Simulation summary

Crystal; Symmetry; Functional; Absolute value of eQV_zz/h at the indium nucleus [MHz]; Highest nuclear quadrupole resonance frequency of indium [MHz]; Ge-site V_zz [×10²¹ V/m²]; (V_xx − V_yy)/V_zz at the Ge site; Absolute value of eQV_zz/h at the germanium nucleus [MHz]; Highest nuclear quadrupole resonance frequency of germanium [MHz]
CsInGe; P4/nmm; r2SCAN meta-GGA; 83.6; 13.9; -4.10; 0.00; 19.5; 3.24